Computed values

[r2SCAN+rVV10] SiO2(101) (α-cristobalite, 4.9 single silanols/nm²), band of the antisymmetric N-C stretch of CH3 bonded to N (mixed with the rock of CH3 bonded to C; rock of CH3 bonded to N; one mode per cell) at the reacting site after the step O-H* + Mo(NtBu)2(NMe2)2 → O-Mo(NtBu)2(NMe2)* + HNMe2, 1.6 nm² cell (remark: such values missed their lab check in r2SCAN+rVV10; the product may have lower forms): harmonic vibrational wavenumber ν̃ = 1180 cm⁻¹
[ωB97X-D3(BJ)] gaseous InHFCl⁻, doublet, anion of: chlorofluorohydridoindium: vibrational wavenumber in the harmonic approximation (mode 1 out of 6, lowest first) = 115 cm⁻¹, vibrational wavenumber in the harmonic approximation (mode 2 out of 6, lowest first) = 272 cm⁻¹, vibrational wavenumber in the harmonic approximation (mode 3 out of 6, lowest first) = 440 cm⁻¹, vibrational wavenumber in the harmonic approximation (mode 4 out of 6, lowest first) = 449 cm⁻¹, vibrational wavenumber in the harmonic approximation (mode 5 out of 6, lowest first) = 474 cm⁻¹, vibrational wavenumber in the harmonic approximation (mode 6 out of 6, lowest first) = 1553 cm⁻¹
[GGA-PBEsol] AlN(10-10), with one NH2 on each top Al and one H on each top N, band of the C-H stretch of CH3 bonded to N (the 2nd highest in wavenumber of 3 such; 2 modes per cell) at the reacting site after the step N-H* + Hf(NEtMe)4 → N-Hf(NEtMe)3* + HNEtMe, 0.9 nm² cell (remark: the product may have lower forms): intensity-weighted centroid of the harmonic frequencies = 2887 cm⁻¹
[r2SCAN+rVV10] Cl–Si(111) (one Si–Cl bond per surface Si), band of the Si-Cl stretch of Cl bonded to Si (mixed with the motion of the slab's own bonds; one mode per cell), 1.2 nm² cell: harmonic vibrational wavenumber ν̃ = 582 cm⁻¹
[HSE06 at r2SCAN's lattice] α-Al2O3, hydrogen–silicon complex (H_i–Si_Al), charge -1, C3 symmetry, local vibrational mode: the 2nd highest of 2, a bend or wag of H across its bonds to Si and Al, 2-fold degenerate: ω_harm = 1299 cm⁻¹
[rev-vdW-DF2] hydrogen-terminated germanium (100)-(2×1) with one hydrogen atom at each end of every dimer, band of the Ge-H stretch of GeH bonded to three Ge (2 modes per cell) at the reacting site after the step Ge-H* + MoO2Cl2 → Ge-MoO2Cl* + HCl, 1.3 nm² cell (remark: the product may have lower forms): intensity-weighted centroid of the harmonic frequencies = 1997 cm⁻¹
[HSE06 at r2SCAN's lattice] baddeleyite-type HfO2, tungsten–silicon complex (W_Hf–Si_Hf), charge +2, C1 symmetry, local vibrational mode: the highest of 2, mainly a stretch of O-Si (remark: its lab check passed, but had no case like this): ω_harm = 952 cm⁻¹
[r2SCAN+rVV10] β-Si3N4(0001) (NH2: 6.0 nm⁻², NH: 6.0 nm⁻²), gain peak (mostly the C-H stretch of CH3 bonded to N) in the infrared difference spectrum (after less before, reacting groups only, field normal to the surface, 20 cm-1 line width) of the step N-H* + SiMe2(NMe2)2 → N-SiMe2(NMe2)* + HNMe2, 1.5 nm² cell (remark: such values missed their lab check in r2SCAN+rVV10; the product may have lower forms): harmonic vibrational wavenumber ν̃ = 2924 cm⁻¹